[HSE06 ΔSCF on r2SCAN+rVV10 geometries] a-SiO2 (4.1 Si-CH3/nm²), Cl atom (bonded to Si of the surface) of reacted ZrCl4 (split into Cl3Zr (on O) and Cl (on Si)), coverage 0.69 per nm² (remark: not checked against measurements; one small patch, and a learned potential made the glass; other products may be lower): Cl 2p3/2 core-electron binding energy shift (ΔCEBE) relative to Cl bound to Zr in an isolated ZrCl4 molecule = -1.34 eV
[HSE06 ΔSCF on r2SCAN+rVV10 geometries] clean a-InGaZnO4 slab, Cl atom (bonded to Al, and to Zn of the surface) of intact adsorbed AlCl3, coverage 0.86 per nm² (remark: not checked against measurements; one small patch, and a learned potential made the glass): Cl 2p3/2 core-electron binding energy shift (ΔCEBE) relative to Cl bound to Al in an isolated AlCl3 molecule = -1.83 eV
[r2SCAN ΔSCF on r2SCAN+rVV10 geometries] amorphous Al2O3 with 7.2 F per nm², Cl atom (bonded to Zr, and to Al of the surface) of intact adsorbed ZrCl4, coverage 0.90 per nm² (remark: not checked against measurements; one small patch, and a learned potential made the glass; the surface is metastable, as it has a lower form; a bond of the surface opens): Cl 2p3/2 core-electron binding energy shift (ΔCEBE) relative to Cl bound to Zr in an isolated ZrCl4 molecule = -0.43 eV, Cl 2p3/2 initial-state shift vs. Zr-bound Cl in ZrCl4(g) = 0.21 eV, final-state component ΔE_final of the Cl 2p3/2 shift from Cl bonded to Zr in ZrCl4 gas = -0.64 eV
[PBEsol ΔSCF on r2SCAN+rVV10 geometries] Si(100)-(2×1):H with H–Si–Si–H dimers, Cl atom (in Cl3Zr; bonded to Zr; one of 3 alike) of the adsorbed product of the step Si-H* + ZrCl4 → Si-ZrCl3* + HCl, coverage 0.85 per nm² (remark: not checked against measurements; the product may have lower forms): Cl 2p3/2 core-electron binding energy shift (ΔCEBE) relative to Cl bound to Zr in an isolated ZrCl4 molecule = -1.86 eV
[PBEsol ΔSCF on r2SCAN+rVV10 geometries] Ru(0001) with one fcc-bound H atom per top-layer Ru atom, Cl atom (in ClF; bonded to F, and to Ru of the surface) of reacted ClF3 (split into ClF2 (on Ru) and F (on Ru)), coverage 0.99 per nm² (remark: not checked against measurements; other products may be lower): Cl 2p3/2 CLS relative to Cl coordinated to 3 F in an isolated ClF3 molecule, with the pre-adsorption surface work function added = -8.26 eV
[PBEsol ΔSCF on r2SCAN+rVV10 geometries] clean Mo(110), Cl atom (in Cl3Mo; bonded to Mo, and to Mo of the surface) of the adsorbed product of the step MoCl4* → MoCl3* + Cl* (earlier: MoCl5 dissociates at its bond to Cl), coverage 0.89 per nm² (remark: not checked against measurements; the product may have lower forms): Cl 2p3/2 core-electron binding energy shift (ΔCEBE) relative to Cl bound to H in an isolated HCl molecule once the adsorbate-free substrate's work function is added = -3.95 eV
[PBEsol ΔSCF on r2SCAN+rVV10 geometries] clean (110)-oriented RuAl surface, Cl atom (in Cl3OW; bonded to W, and to Al and 2 Ru of the surface) of reacted WOCl4 (split into Cl3OW (on Al and Ru) and Cl (on Al and Ru)), coverage 1.00 per nm² (remark: not checked against measurements; other products may be lower): Cl 2p3/2 core-electron binding energy shift (ΔCEBE) relative to Cl bound to W in an isolated WOCl4 molecule once the adsorbate-free substrate's work function is added = -2.18 eV
[RPBE ΔSCF on r2SCAN+rVV10 geometries] bare (010) surface of NiSi (space group Pnma, b < a and b < c), Cl atom (bonded to Si of the surface; Cl-surface Si 2.18 Å) of reacted GeCl4 (split into Cl3Ge (on Ni and Si) and Cl (on Si)), coverage 0.89 per nm² (remark: not checked against measurements; the thin slab distorts; the surface is metastable, as it has a lower form; other products may be lower): Cl 2p3/2 core-electron binding energy shift (ΔCEBE) relative to Cl bound to Ge in an isolated GeCl4 molecule once the adsorbate-free substrate's work function is added = -2.84 eV
[r2SCAN ΔSCF on r2SCAN+rVV10 geometries] bare W(110), Cl atom (bonded to Mo, and to W of the surface; one of 2 alike) of intact adsorbed MoCl5, coverage 0.88 per nm² (remark: not checked against measurements; may be in another magnetic state; at best metastable, as a reacted form is lower): Cl 2p3/2 core-electron binding energy shift (ΔCEBE) relative to Cl bound to H in an isolated HCl molecule once the adsorbate-free substrate's work function is added = -3.87 eV, initial-state component of the Cl 2p3/2 binding energy shift with respect to Cl bound to H in gaseous HCl, vacuum-referenced by adding the adsorbate-free surface's work function = 0.43 eV, final-state term of ΔBE(Cl 2p3/2) vs. Cl bonded to H in gas-phase HCl, after adding the work function Φ of the adsorbate-free surface = -4.30 eV
[r2SCAN ΔSCF on r2SCAN+rVV10 geometries] clean Ir(111), Cl atom (in Cl2Si; bonded to Si, and to Ir of the surface) of reacted Si2Cl6 (split into Cl2Si (on Ir), Cl3Si (on Ir) and Cl (on Ir)), coverage 0.98 per nm² (remark: not checked against measurements; other products may be lower): Cl 2p3/2 core-electron binding energy shift (ΔCEBE) relative to Cl bound to Si in an isolated Si2Cl6 molecule once the adsorbate-free substrate's work function is added = -2.15 eV, initial-state component of the Cl 2p3/2 binding energy shift with respect to Cl bound to Si in gaseous Si2Cl6, vacuum-referenced by adding the adsorbate-free surface's work function = 0.68 eV, final-state term of ΔBE(Cl 2p3/2) vs. Cl bonded to Si in gas-phase Si2Cl6, after adding the work function Φ of the adsorbate-free surface = -2.83 eV
[PBEsol ΔSCF on r2SCAN+rVV10 geometries] β-Si3N4(0001) (6.0 NH2/nm², 6.0 NH/nm²), Cl atom (in Cl2H3HfN2; bonded to Hf; accepting an H bond from N; one of 2 alike) of the adsorbed product of the step N-HfCl3* + N2H4 → N-HfCl2(NHNH2)* + HCl (earlier: HfCl4 binds at N-H and loses Cl as HCl), coverage 0.67 per nm² (remark: not checked against measurements; the product may have lower forms): Cl 2p3/2 core-electron binding energy shift (ΔCEBE) relative to Cl bound to Hf in an isolated HfCl4 molecule = -4.03 eV
[r2SCAN ΔSCF on r2SCAN+rVV10 geometries] non-crystalline HfO2 carrying 6.7 OH per nm² of surface, Cl atom (in C3H7Cl2Si; bonded to Si; one of 2 alike) of reacted Si(nPr)Cl3 (split into C3H7Cl2Si (on O) and Cl (on Hf)), coverage 0.84 per nm² (remark: not checked against measurements; one small patch, and a learned potential made the glass; other products may be lower): core-level Cl 2p3/2 binding-energy shift (relative to Cl bonded to Si in gaseous Si(nPr)Cl3) = -1.55 eV, initial-state part of the Cl 2p3/2 shift (relative to Cl bonded to Si in gaseous Si(nPr)Cl3) = -0.68 eV, final-state (screening) part of the Cl 2p3/2 shift (relative to Cl bonded to Si in gaseous Si(nPr)Cl3) = -0.87 eV